Simulation summary

Q: What does r²SCAN give for Ir1 La3 Pt1 (C2/m)?
A: The wavelength at the reflectance minimum is 510 nm and the R_min at the reflectivity dip is 36 %.

Q: What does r²SCAN give for Co1 Ga2 Ir2 Mn2 V1 (P-4m2)?
A: The wavelength at the reflectance minimum is 720 nm and the R_min at the reflectivity dip is 47 %.

Task: estimate the r²SCAN result for Cu1 Hf1 Zn2 (Cmcm).
Answer: wavelength at the reflectance minimum 480 nm and R_min at the reflectivity dip 42 %

Q: What does r²SCAN+rVV10 give for Sc1 Te4 (P4/mcc)?
A: The wavelength at the reflectance minimum is 660 nm and the R_min at the reflectivity dip is 42 %.